Calculated properties

compound; symmetry; case; method; result
ReS2Se2Ti; -; 2D slab; PBEsol+SOC; density of states within about 0.2 eV of the Fermi energy 0.339 states/eV per atom
C4GeSi4Sn; No. 44; +1% (001) biaxial strain; DFT-LDA; "density of states within about 0.2 eV of the Fermi energy 0.092 states/eV per atom; mean in-plane stress σ_∥ (positive = tensile) 2.945 GPa"